{"compound": "a single Cu adatom at a B step (with a triangular microfacet), with Ru in every second site of its edge, of Cu(111)", "method": "GGA-PBEsol", "remark": "the added element's arrangement is assumed", "minimum Cu distance at the step's foot [Å]": 2.39, "AIM atomic charge at the step's foot [e]": 0.01, "absolute Hirshfeld spin magnetic moment at the base of the step [μB]": 0.00}